{"compound": "(111)-oriented fcc cobalt surface", "system": "film 4.0 angstroms in thickness", "method": "PBEsol", "magnetic moment per atom [Bohr magnetons per atom]": 1.68}
{"compound": "strontium calcium silicide SrCaSi", "space_group": "No. 62", "system": "(100)-oriented surface, film 8.1 angstroms in thickness", "method": "PBE", "theoretical lowest direct bandgap [eV]": 0.178}
{"compound": "tungsten molybdenum oxide WMoO4", "space_group": "No. 65", "system": "(010)-oriented surface, film 7.0 angstroms in thickness", "method": "PET-OMAD-S (machine-learned potential)", "specific surface energy [J m-2]": 1.41}
{"compound": "Al4As3Sb", "space_group": "No. 156", "system": "neutral As monovacancy (site 3 of 3), 32-atom simulation cell, with respect to the elemental phases", "method": "MACE-MPA-0+D3(BJ) (machine-learned potential)", "defect formation enthalpy ΔH_f [eV]": 3.22}
{"compound": "(110)-oriented aluminum surface", "system": "film 11.4 angstroms in thickness", "method": "vdW-DF-cx", "N(E) within ~0.2 eV of E_F [states/eV per atom]": 0.464}
{"compound": "scandium(III) telluride", "space_group": "No. 166", "system": "nanosheet, 2-layer-thick film", "method": "PBE+D3(BJ)", "VBM depth below vacuum [eV]": 5.14}
{"compound": "phenacite-type germanium nitride", "system": "neutral Ge monovacancy, 28-atom host supercell", "method": "PBE", "total magnetic moment per cell [μ_B]": 4, "max. atomic spin moment m_s [μ_B]": 0.863}
{"compound": "hafnium titanium oxide HfTi3O8", "space_group": "No. 3", "system": "neutral Ti monovacancy (site 1 of 3), 24-atom host supercell", "method": "PBEsol", "remark": "doubtful", "total magnetic moment per cell [μ_B]": 2.071}